Calculated properties

| Formula | System | Method | Remark | Result |
|---|---|---|---|---|
| methyl-terminated amorphous SiO$_2$ with residual OH (2.8 Si-CH$_3$ and 1.4 OH per nm²), a model of SiOCH | reaction O-H* + Ru(acac)2(CO)2 → O-Ru(acac)(CO)2* + Hacac (Ru(acac)2(CO)2 = bis(acetylacetonato)dicarbonylruthenium) at a full inhibitor layer of bis(dimethylamino)dimethylsilane (bound by SiMe2(NMe2)2 + H* → SiC4H12N* + C2H7N; 0.7 per nm²), A = 1.45 nm² per cell | optB88-vdW//r2SCAN+rVV10 | not checked against measurements; one patch of a glass that a learned potential made; the slab may have a lower form | reaction energy with the products still adsorbed, referenced to the separated reactants -0.04 eV; ΔE$_r$ for non-interacting reactants going to non-interacting products 1.36 eV |
| Si(100)-(2×1), with one Cl on each dimer atom | etch step (*O)(*Si)(*SiCl)SiCl + Cl2(g) → (*Si)(*SiCl)SiCl2 + *OCl (Cl2 breaking the Si-O back bond; O inserted in one of its back bonds), 1.18 nm² cell | rev-vdW-DF2//r2SCAN+rVV10 | not checked against measurements | ΔE$_{rxn}$ from isolated reactants to product 1.67 eV |
| the reaction SiCl3N(C(CH3)(NCH3))(CH3)* → SiCl2N(C(CH3)(NCH3))(CH3)* + Cl* on Ni-terminated δ-Ni2Si(100) (axes b < a < c) | - | optB88-vdW//rev-vdW-DF2 | not checked against measurements; a lower, chelated state may have been missed | Δ$_r$E for separately adsorbed species -1.31 eV |
| H-terminated Si(001)-(2×1) with one monolayer of Ge on top, bare only at the reaction site | reaction SiHCl* → Si* + HCl(g) (elimination from an adsorbed fragment; the group's Cl leaves with one of its own H atoms) bridging the two atoms of one dimer (Ge and Ge), A = 2.36 nm² per surface cell | HSE06-D3(BJ)//r2SCAN+rVV10 | not checked against measurements | overall reaction energy, products separated 2.35 eV; E$_{rxn}$, adsorbed final state, no desorption 2.20 eV; desorption energy of the volatile product 0.15 eV |
| a-Al$_2$O$_3$ with a surface OH coverage of 7.2 per nm² | reaction O-[C4H12NSi]* + MoCp2H2 → O-MoH(C5H5)2* + [C4H12NSi]H (MoCp2H2 = bis(cyclopentadienyl)dihydridomolybdenum) at a full inhibitor layer of bis(dimethylamino)dimethylsilane (bound by SiMe2(NMe2)2 + H* → SiC4H12N* + C2H7N; 1.8 per nm²), A = 1.11 nm² per cell | r2SCAN+rVV10 | not checked against measurements; one patch of a glass that a learned potential made; the slab has a lower form | reaction energy with the products still adsorbed, referenced to the separated reactants 1.46 eV |
| clean TiN(100) | reaction EtSH → SEt* + H* (by S-H scission, on the surface's metal atoms; EtSH = ethanethiol), A = 1.16 nm² per cell | RPBE//r2SCAN+rVV10 | not checked against measurements | reaction energy with the products still adsorbed, referenced to the separated reactants -0.14 eV |
| MoOCl$_2$* → MoOCl* + Cl* on Mo(110) | - | RPBE//rev-vdW-DF2 | this method puts whole depositions too far uphill | Δ$_r$E for separately adsorbed species -0.65 eV |
| reaction (Cp)* → CHCHCHCHCH* on Si-terminated TaSi2(10-12) | - | rev-vdW-DF2 | not checked against measurements | Δ$_r$E for separately adsorbed species -0.26 eV |
| CH$_3$Cl(ads) → CH$_3$(ads) + Cl(ads) on Si-terminated tetragonal MoSi$_2$(112) | - | optB88-vdW//rev-vdW-DF2 | not checked against measurements | Δ$_r$E for separately adsorbed species -2.40 eV |
| CH$_3$NHCH* → CH$_3$NHC* + H* on Ni(111) | - | r2SCAN+rVV10//rev-vdW-DF2 | not checked against measurements | Δ$_r$E for separately adsorbed species -0.58 eV |
| amidinate ligand loss from Al(CH$_3$CH(CH$_2$)CH$_3$)2(Me-amd)* to give Al(CH$_3$CH(CH$_2$)CH$_3$)2* and Me-amd* on Al/Sc-terminated Al$_3$Sc(111) | Me-amd: N,N'-dimethylacetamidinate | RPBE//rev-vdW-DF2 | this method puts whole depositions too far uphill | Δ$_r$E for separately adsorbed species -0.19 eV |
| dissociation of H from adsorbed SiH$_3$OC(CH$_3$)(CHC(CH$_3$)(O)), leaving SiH$_2$OC(CH$_3$)(CHC(CH$_3$)(O))* with H* also adsorbed, on the Co/Si-terminated (100) facet of CoSi | - | optB88-vdW//rev-vdW-DF2 | not checked against measurements; a lower, chelated state may have been missed | Δ$_r$E for separately adsorbed species -0.29 eV |
| bare (0001) face of ruthenium | reaction SiMe3(NEt2) → C7H18NSi* + H* (by C-H scission; SiMe3(NEt2) = (diethylamino)trimethylsilane), A = 1.01 nm² per cell | RPBE//r2SCAN+rVV10 | not checked against measurements | energy change from isolated reactants to adsorbed products, surface annealed 0.89 eV |
| surface step SiI$_2$OH(ads) → SiI$_2$(ads) + OH(ads) on CsCl-structured RuSi(110) with mixed Ru/Si termination | - | r2SCAN+rVV10//rev-vdW-DF2 | not checked against measurements | Δ$_r$E for separately adsorbed species 1.43 eV |
| a-Si$_3$N$_4$ slab terminated by NH$_2$ (4.3 nm⁻²) and NH (4.3 nm⁻²) | reaction N-H* + Hf(NMe2)4 → N-Hf(NMe2)3* + HNMe2 (Hf(NMe2)4 = tetrakis(dimethylamido)hafnium) at a full inhibitor layer of butanoic acid (bound by nPrCOOH + NH2* → C4H7O2* + NH3; 4.3 per nm²), less one molecule per cell,, A = 1.16 nm² per cell | ωB97M-V//r2SCAN+rVV10 | not checked against measurements; its edge-sharing tetrahedra may be unusually reactive; one patch of a glass that a learned potential made; the slab has a lower form | reaction energy with the products still adsorbed, referenced to the separated reactants 0.76 eV |
| elementary step *SiF$_3$I → *SiF$_2$I + *F on the Si/Ti-terminated (131) facet of TiSi$_2$ (C54 structure, a < b < c) | - | r2SCAN+rVV10//rev-vdW-DF2 | not checked against measurements | Δ$_r$E for separately adsorbed species -1.78 eV |